Calculated properties

Mg3CdTe4 (P-43m), substitutional germanium on the tellurium site, atomically ordered alloy
functional: r2SCAN+rVV10
Bader charge of the Ge atom (defect charge +4): 0.38 e
Bader charge of the Ge atom (defect charge +2): 0.06 e
Bader charge of the Ge atom (defect charge +1): -0.76 e
Bader charge of the Ge atom (defect charge 0): -1.15 e
Bader charge of the Ge atom (defect charge -1): -1.58 e
Bader charge of the Ge atom (defect charge -2): -1.94 e